Computed values

r2SCAN run on Co5CuAl4 (P4/mmm), under 2.5 GPa finished: DOS within ~0.2 eV of E_F = 0.566 states/eV per atom, spin polarization near the Fermi level = -53.77 %, highest spin moment of any atom = 1.012 μB
PBEsol run on Zr4IrPdP2 (Pm) finished: heat of formation = -1.1 eV/atom
MACE-MPA-0 (machine-learned potential) run on Rb2CuNiCl6 (P-3m1), (0001) in-plane biaxial strain of +2% finished: mean atomic volume = 27 Å^3/atom
HSE06 run on Pd10AlGaAs2 (I4/mmm) (remark: without LO-TO splitting) finished: highest optical phonon frequency at Γ = 269 cm^-1
PBEsol run on Cd3Sn2Se2Te3 (C2/m), +0.75% biaxial strain in the (001) plane finished: mean atomic volume = 27 Å^3/atom
rev-vdW-DF2 run on LaZn2GaAl (Imm2), +1% biaxial strain parallel to (001), zero out-of-plane strain finished: DOS within ~0.2 eV of E_F = 0.308 states/eV per atom
PBEsol run on Pb2Cd3Se3Te2 (R3m) finished: theoretical lowest direct band-gap energy E_dir = 1.002 eV
PBEsol run on SrAg3Ga2 (P6/mmm) finished: mean atomic volume = 20 Å^3/atom
LDA run on alane (R-3c), under 20 GPa finished: hole effective mass (harmonic mean over directions) = 0.570 m0
HSE06 run on RuCu4Au4 (I4/mmm), on the lattice of RuCu4Ni4 finished: theoretical band-gap energy = 0.0 eV
AM05+SOC run on VMnGa (I4mm) finished: DOS within ~0.2 eV of E_F = 1.051 states/eV per atom
LAK run on Rh4BiP3S4 (P1), ordered, space group P1, 42% unlike pairs finished: theoretical band-gap energy = 1.3 eV
HSE06 run on CaTaNO2 (P4mm) finished: average electron effective mass = 0.59 m0
r2SCAN run on HfMnAu6 (C2/m), ε_[010] = +1.2%, uniaxial finished: DOS within ~0.2 eV of E_F = 0.346 states/eV per atom, spin polarization near the Fermi level = -8.91 %, highest spin moment of any atom = 4.444 μB, elastic strain energy = 0.469 meV atom⁻¹, uniaxial stress (tension positive) = 0.712 GPa
rSCAN run on SrSnSb2O8 (C2/m) (remark: doubtful: it includes the strain energy of another functional's geometry) finished: heat of formation = -1.8 eV/atom
HSE06 run on BaRa2In3Si3H3 (R3) finished: theoretical band-gap energy = 1.0 eV